With DFT (r2SCAN), we obtain for BaZn$_{2}$O$_{3}$ (space group Immm, #71) an O a-axis RMS displacement at 298 K of 0.090 Å, a u$_{rms}$(O) along b at 298 K of 0.090 Å and an rms displacement of O along c at 298 K of 0.086 Å.
With HSE06 + spin-orbit coupling, we obtain for conduction electrons in Y$_{2}$Se$_{2}$S (space group Cmcm, #63) a Seebeck coefficient (1e+18 cm⁻³ doping, 600 K) of -510 uV/K, a Seebeck coefficient (1e+19 cm⁻³ doping, 600 K) of -314 uV/K and a Seebeck coefficient (1e+20 cm⁻³ doping, 600 K) of -136 uV/K.
Calculations on SrCoP$_{2}$O$_{7}$ (space group P2$_{1}$/c, #14) with r2SCAN+U yield a c$_{v}$ at 298 K of 0.570 J/g·K.
With r2SCAN + spin-orbit coupling, we obtain for electrons in CaTiO3 (space group Cmcm) a peak relaxation-time-normalized power factor at 300 K with S at least 100 μV K⁻¹ in absolute value of 19 ×10¹⁰ W/(m K² s).